With r2SCAN+U, we obtain for NiSbF8 in C2/m, monoclinic a crystal density of 4.33 g cm⁻³. With r2SCAN, we obtain for VCo6Be16 in Fd-3m a shear modulus of 68 GPa and a Young's modulus of 175 GPa. With r2SCAN+rVV10, we obtain for V2O3(OH)2 in C2/m, monoclinic a net magnetization of 0.22 μB per atom. Calculations on ScW3OsB5 in Cmcm, orthorhombic with r2SCAN yield a cell volume per atom of 10.5 A^3/atom. With r2SCAN+rVV10, we obtain for Sn5Sb2Te8 in P-3m1, trigonal a net magnetization of 0.00 μB per atom. Calculations on DyNi4P2 in P4_2/mnm, tetragonal with PBE (remark: 4f moments left out) yield a net magnetization of 0.00 μB per atom. Calculations on Ba2CdSb2 in Cmc21 with r2SCAN+rVV10 yield a net magnetization of 0.00 μB per atom. With PBE, we obtain for LiMn2Ge in Cmcm, orthorhombic an E(lowest non-altermagnetic order) − E(lowest altermagnetic order) of 77.8 meV per magnetic atom, an average altermagnetic (AM) splitting of opposite-spin bands of 0.250 eV, a maximum altermagnetic splitting ΔE_max of 0.94 eV and a transport spin polarization for the optimal current direction of 37 %. With PBE, we obtain for Ta5RhB4 in P4/mnc, tetragonal a cell volume per atom of 12.3 A^3/atom. With r2SCAN+rVV10, we obtain for ordered MnSe0.5S0.5 in R-3m, rhombohedral a computed smallest direct gap of 1.99 eV. Calculations on NaLi2Cl3 in P2_1/c, monoclinic with PBEsol yield a net magnetization of 0.00 μB per atom. With r2SCAN+rVV10, we obtain for KNi2AlO6 in P6_3/mcm, hexagonal a crystal density of 3.63 g cm⁻³, a formation energy with respect to competing phases of 19 meV per atom and a cohesive energy per atom of 4.93 eV per atom. With r2SCAN, we obtain for aluminium azide (Al(N3)3) in R32, rhombohedral a heat of formation of 0.26 eV per atom. With PBE, we obtain for TaIr in P4/mmm a K_0 of 278 GPa. With r2SCAN, we obtain for BaPdSi3 in I4mm a K_0 of 81 GPa. Calculations on LaIrGa2 in Cmcm, orthorhombic (nonmagnetic calculation) with PBE yield a heat of formation of -0.71 eV per atom. With PBEsol, we obtain for LuOs2Si2 in I4/mmm, tetragonal a net magnetization of 0.00 μB per atom. Calculations on NaTlSeS2 in Cmc2_1, orthorhombic with HSE06 yield a computed E_g of 1.22 eV. With PBE, we obtain for VMnFeSi in F-43m, cubic a net magnetization of 0.00 μB per atom. Calculations on anhydrous zinc sulfate (ZnSO4) in I-4, tetragonal (gap: HSE06, wavelength: 589, thickness: 500) with r2SCAN with independent particles and HSE06's gap, where absorption reaches 1 per μm (remark: by direct transitions alone, 0.72 eV above the indirect gap) yield an optical absorption edge taken at α = 1 μm⁻¹ of 7.41 eV. In experiments on YCo5 (CaCu5 type, P6/mmm), the Curie temperature is 995 K. Calculations on YCo5 in Cmmm, orthorhombic (transition: Curie) with PBE force theorem, Monte Carlo yield a force-theorem Curie point of 1026 K. Calculations on rhenium(IV) fluoride (ReF4) in P2/c, monoclinic with r2SCAN yield a heat of formation of -2.13 eV per atom. With r2SCAN, we obtain for CrNiP4 in P2_12_12, orthorhombic a maximum local magnetic moment of 2.40 μ_B, a μ_0M of 0.33 T, an unsigned degree of spin polarisation at E_F of 13 % and a min(E_non-FM) − E_FM of 27 meV per magnetic atom. With r2SCAN+U, we obtain for CoMn3O4 in Cmmm, orthorhombic a cell volume per atom of 10.6 A^3/atom.